Q: What does r²SCAN-D4//ωB97X-D3(BJ) give for the dissociation of GeH2(GeH3) into GeH(GeH3) and H in the gas phase (remark: not checked against measurements)?
A: The bond dissociation energy at 0 K is 2.64 eV.